MoPt$_5$ (Cmmm), (0 1 0) facet, d$_{slab}$ = 11.8 Å | DFT (PBEsol) | density of states within about 0.2 eV of the Fermi energy: 1.260 states/eV per atom
Sc2GeTe (R-3m), neutral Sc-on-Ge antisite, 28-atom cell | DFT (PBEsol) | density of states within about 0.4 eV of the Fermi energy: 0.512 states/eV per atom
Cu$_8$In$_3$Sn (P3m1), neutral In vacancy defect ($\mathrm{Vac_{In}}$) (next to 12 Cu, 1 In and 3 Sn), 36-atom simulation cell, with respect to the elemental phases | HSE06 hybrid DFT (remark: doubtful: it includes the strain energy of another functional's geometry) | defect formation enthalpy ΔH$_f$: 0.33 eV
Pb4Cd2Te3Se3 (C2) | DFT (PBEsol) | atomic volume: 28.8 Å^3/atom
lautite (CuAsS), (1 1 0) facet, d$_{slab}$ = 7.1 Å | HSE06 hybrid DFT (remark: doubtful) | calculated band gap E$_g$: 0.37 eV
UAsS (I4/mmm), (1 0 0) facet, d$_{slab}$ = 5.7 Å | DFT-LDA | net magnetic moment μ: 0.52 μ_B/atom
Sb$_4$Te$_3$ (C2/m), I dopant on a Te site ($\mathrm{I_{Te}}$) (site 2 of 3), on 1 of 18 sublattice sites | TM (remark: doubtful: it includes the strain energy of another functional's geometry) | substitution energy E$_{sub}$: 0.04 eV
kesterite copper zinc germanium sulfide, Rh dopant on a Ge site ($\mathrm{Rh_{Ge}}$), on 1 of 4 sublattice sites | DFT (PBEsol) | calculated energy of the lowest unoccupied state relative to the highest occupied state: 0.000 eV